Simulation summary

With r2SCAN with spin–orbit coupling, we obtain for n-type conduction in calcium gallium arsenide CaGa2As2 (P63/mmc) (remark: The undoped crystal's own electrons and holes change the coefficient by 10 μV/K or more up to 10¹⁹ per cm³ at 600 K and up to 10¹⁹ at 900 K, and the second set's often at heavier doping and lower temperature too. Those values hang on the gap, and on giving electrons and holes the same relaxation time. r2SCAN usually makes a gap too narrow. HSE06 gives these bands a gap of 0.47 eV) a Seebeck coefficient at 300 K (doping 1e+18 per cm³) of -404 μV/K, a Seebeck coefficient at 300 K (doping 1e+19 per cm³) of -216 μV/K, a Seebeck coefficient at 300 K (doping 1e+20 per cm³) of -77 μV/K and a Seebeck coefficient at 300 K (doping 1e+21 per cm³) of -48 μV/K. With r2SCAN, we obtain for the ruthenium telluride RuTe2 (Pa-3) (T = 300 K) a frequency below which heat is carried (50%) of 77 cm-1 and a frequency below which heat is carried (90%) of 157 cm-1. Calculations on the cesium gadolinium sulfide CsGdS2 (R-3m) with r2SCAN+rVV10 yield a rms displacement along one axis at 0 K (Cs) of 0.046 Å, a rms displacement along one axis at 0 K (Gd) of 0.035 Å and a rms displacement along one axis at 0 K (S) of 0.052 Å. With r2SCAN, we obtain for the strontium bismuth oxide Sr2Bi2O5 (Ima2) a powder d of 2.87 pm/V, a largest d with pump and harmonic polarised alike of 4.56 pm/V and a Miller ratio of 0.050 pm/V.